* ordered Cd₀.₇₅Hg₀.₂₅Te₀.₅Se₀.₅ (Pm, monoclinic): PBEsol formation energy per atom -0.4 eV/atom
* NbFe₆Pb₆ intermetallic (P6/mmm, hexagonal): PBE (remark: doubtful: it includes the strain energy of another functional's geometry) formation energy per atom 0.5 eV/atom
* TaGeC₂ (P6₃mc, hexagonal): PET-MAD-S 1.6 (machine-learned potential) formation energy per atom 0.3 eV/atom
* ordered Ba₀.₅Sr₀.₅Sb₂O₆ (P2/m, monoclinic): vdW-DF2 (remark: doubtful: it includes the strain energy of another functional's geometry) formation energy per atom -1.8 eV/atom
* Pt₃Cd₃Sn₂ intermetallic (Pmm2, orthorhombic): PBE formation energy per atom -0.1 eV/atom
* hafnium tungsten carbide (HfWC₂) (P4/mmm, tetragonal): MACE-MPA-0 (machine-learned potential) formation energy per atom -0.4 eV/atom
* molybdenum oxide (Mo₆O) (P3̄1m, trigonal): WC formation energy per atom -0.1 eV/atom
* ordered GeS₀.₅Se₀.₅ (R3̄m, rhombohedral): PBE (remark: doubtful: it includes the strain energy of another functional's geometry) formation energy per atom -0.2 eV/atom
* B2NP (Amm2): r²SCAN+D3(BJ) formation energy per atom -0.3 eV/atom
* Zn₃Bi₂S₂Cl₈ (C2/m, monoclinic): r²SCAN+D3(BJ) formation energy per atom -1.1 eV/atom
* Cs2CrMnF10 (Pmc21): PBE+U formation energy per atom -2.9 eV/atom
* HfWMoC2 (R3m): PBE formation energy per atom -0.2 eV/atom